Calculations on zinc-blende GaAs ((001) in-plane biaxial strain of +3%) with DFT-PBEsol (remark: doubtful) yield a mean in-plane normal stress in the tension-positive convention of 2.966 GPa. With DFT-PBEsol, we obtain for hexagonal GaN ((0001) in-plane biaxial strain of -2.25%) (remark: doubtful) a mean in-plane normal stress in the tension-positive convention of -10.36 GPa.